compound  symmetry  case  theory  remark  result
amorphous ternary oxide containing indium and zinc in a mole ratio of 5 to 1  -  O atom (bonded to 3 In and 1 Zn; 3.31 Å from the defect) at an O vacancy holding one H (charge -1; as H on metal; the missing O was bonded to 3 In; nearest metals In at 1.7 Å, In at 2.0 Å, In at 2.3 Å, In at 2.9 Å and Zn at 3.4 Å)  LAK on r²SCAN geometries  such values missed their lab check; a learned potential made the glass; the structure isn't a minimum in HSE06; it may ionize in a larger cell; metals trap two of the electrons, and in HSE06 such forms are almost never as stable as charge +1  quadrupole coupling C_Q of ¹⁷O 1.56 MHz
Cu  Fm-3m  ordered alloy with Te on 1 of 16 Cu sites, neutral Cu15Te cell of symmetry Im-3m, in tension along [110], other stresses relaxed  r2SCAN  -  volume change (at 10% tensile strain) 1.2 %
clean monoclinic WO$_{3}$(001)  -  reaction N2H4 → NHNH2* + H* (dissociative adsorption), 1.08 nm² cell  r²SCAN+rVV10  this method missed its lab check on barriers; charge probably enters the slab's conduction band, so it's sensitive to the k-mesh and method  activation barrier (from the adsorbed state) 1.09 eV; transition-state energy (relative to the separated reactants) -0.61 eV; reverse barrier 0.06 eV; overall barrier (largest rise from any state to a later one) 1.09 eV
interstitial Cl in amorphous In-Ga-Zn oxide (In:Ga:Zn = 1:3:6)  -  mean over sites  DD-PBE0 + transition-state theory with r²SCAN prefactors  a learned potential made the glass; not checked against measurements; a lower hop is often missed; one hop doesn't show how mobile it is  log10 of the lowest-barrier hop's rate per second (charge -1, Cl moves to another place, at 100 °C) -5.6; log10 of the lowest-barrier hop's rate per second (charge -1, Cl moves to another place, at 250 °C) -0.3; log10 of the lowest-barrier hop's rate per second (charge -1, Cl moves to another place, at 400 °C) 2.7
Al2O3 on Al0.25Ga0.75N(0001)  -  added O atom (bonded to 1 Al at 1.81 Å and 2 Ga at 1.93 to 1.94 Å; 1.2 Å into the Al0.25Ga0.75N from the interface at the N face (000-1) of Al0.25Ga0.75N) at an N dangling bond (backed by two Ga and one Al) with O in place of the N (charge 0; 1.2 Å into the Al0.25Ga0.75N from the interface at the N face (000-1) of Al0.25Ga0.75N) in a stack  r²SCAN ΔSCF on HSE06 geometries  atoms' shifts narrowly missed their lab check; one small model of the interface; the glass has partly ordered; includes this model's interface dipole  core-level O 1s binding-energy shift (relative to the mean line inside the amorphous Al2O3 without the defect) 0.06 eV
clean GaN(10-10) slab  -  surface Ga atom (bonded to 4 N, and to Al of the adsorbate; 1.1 Å below the adsorbate-free surface's top heavy atom) beside reacted AlMe2Cl (split into CH3AlCl (on Ga and N) and CH3 (on Ga)), coverage 1.01 per nm²  r²SCAN ΔSCF on r²SCAN+rVV10 geometries  its lab check passed, but had no case like this; its calibration, in a metal, may not carry over; other products may be lower  core-level Ga 2p3/2 binding energy (from the vacuum level of the adsorbate-free surface, calibrated to one measured line) 1121.81 eV
p(2×1)-O/W(110) (0.5 ML, threefold hollow)  -  surface W atom (bonded to 2 O and 10 W, and to Cl of the adsorbate; 1.1 Å below the adsorbate-free surface's top heavy atom) beside reacted SiMe3Cl (split into C3H9Si (on O) and Cl (on W)), coverage 0.88 per nm²  PBEsol ΔSCF on r²SCAN+rVV10 geometries  its lab check passed, but had no case like this; other products may be lower  core-level W 4f7/2 binding energy (from the Fermi level, calibrated to one measured line) 31.82 eV; core-level W 4f7/2 binding-energy shift (relative to the substrate's own line) 0.43 eV
HfSiO4  I41/amd  B on Si's site next to Si on Hf's site, charge -2, spin 1/2, about Cs symmetry, nucleus: Si with 3 O at 1.75 to 1.80 Å, part of the defect and with the most spin  r²SCAN on HSE06 geometries  -  net spin on the atom (in its Voronoi cell) 0.611 electrons
2H-MoS2 (P63/mmc) with Fe on 4.17% of the Mo sites (7.7×10²⁰ cm⁻³)  -  bulk layered crystal, periodic array of neutral dopants, at the undoped r2SCAN+rVV10 lattice, site symmetry mm2  r²SCAN+rVV10  not checked against measurements; another form is close in energy, and other methods may prefer it  mean linear lattice strain if the cell were freed -0.071 %; lattice strain along c if the cell were freed -0.200 %; lattice strain perpendicular to c if the cell were freed -0.006 %; linear lattice strain per dopant density -0.93 Å³; calculated change in the band gap from the dopants' lattice strain alone -0.011 eV
clean Mo(211) surface after uptake of 16.5 N atoms/nm²  -  0.97 nm² cell  r²SCAN+rVV10  a rebuilt layer, which a real surface needn't reach; from a provisional projection; its electronic state is in doubt; r2SCAN+rVV10's magnetism here may be an artefact  mean N-Mo ICOHP (added N bonded to 5 Mo, with at least one of those over 0.6 Å above it) -3.90 eV; mean N-Mo bond order ICOBI (added N bonded to 5 Mo, with at least one of those over 0.6 Å above it) 0.54
β-gallium oxide  -  Hf–Ca complex ($\mathrm{Hf_{Ga}}$–$\mathrm{Ca_{Ga}}$), charge +1, spin 1/2, on the Ga site with 6 O at a mean 2.00 Å and the Ga site with 6 O at a mean 2.00 Å, about C1 symmetry, nucleus: Hf with 6 O at 1.96 to 2.16 Å, part of the defect, 5.16 Å from the atom with the most spin  r²SCAN on HSE06 geometries  the isotropic part lacks core polarization  isotropic ¹⁷⁷Hf hyperfine coupling a -0.14 MHz; axial ¹⁷⁷Hf hyperfine coupling b (A∥ = a + 2b) 0.01 MHz
α-cristobalite SiO2(101) with 4.9 single silanols per nm²  -  reaction Zr-O-H* + GaMe3 → Zr-O-GaMe2* + CH4 (next cycle's ligand exchange; following O-H* + ZrCl4 → O-ZrCl3* + HCl and then O-ZrCl3* + H2O → O-ZrCl2(OH)* + HCl and then O-ZrCl2(OH)* + H2O → O-ZrCl(OH)2* + HCl and then O-ZrCl(OH)2* + H2O → O-Zr(OH)3* + HCl; the grafted Zr is bonded to one O and one OH of the surface), 1.63 nm² cell  HSE06-D3(BJ)//r²SCAN+rVV10  -  lowest unoccupied level of the slab (after the step, with any gaseous product gone, relative to vacuum) -1.39 eV